## C3H5N9 (P-1, #2), at a pressure of 4.5 GPa
HSE06+D3(BJ) results
theoretical bandgap: 4.29 eV